A surface Co atom (bonded to H and 9 Co, and to C of the adsorbate; 0.1 Å above the adsorbate-free surface's top heavy atom) beside intact adsorbed AlEt3 on uncovered (0001) face of cobalt (coverage 1.19 per nm²) was studied in RPBE ΔSCF on r2SCAN+rVV10 geometries (remark: its lab check passed, but had no case like this; partly dissociated, with a bond stretched by over 18%; at best metastable, as a reacted form is lower; about the mean of a spin-split line), where its Co 2p3/2 core-level shift with respect to the substrate line equals -0.15 eV.